DFT results

We ran r²SCAN+U on orthorhombic magnesium iron gallium oxide (MgFeGaO4) (space group Imma) and found that its elastic shear modulus is 79 GPa and its modulus of elasticity in tension is 207 GPa.
When rhombohedral Ti-Co-Cu compound Ti3Co4Cu (space group R-3m) is calculated with r²SCAN, the bulk elastic modulus is 167 GPa.
When hydrogen at an interstitial site (H_{i}) in orthorhombic Tb-Ag-Ga compound TbAgGa2 (space group Cmcm) is calculated with r²SCAN (remark: 4f moments left out), the binding energy of a single interstitial H atom is -0.27 eV, the ΔV_rel(H_i) is 4.3 Å3 and the M_tot(host cell + one H atom) − M_tot(host cell) is 0.00 Bohr magnetons.
When Ni2Pt3 (space group P-1) is calculated with r²SCAN, the largest atomic magnetic moment is 1.05 Bohr magnetons, the magnetisation μ0M is 0.49 T, the magnitude of the spin polarisation of the Fermi-level density of states is 58 % and the energy gain of the FM state over the most stable alternative spin configuration is 33 meV per magnetic atom.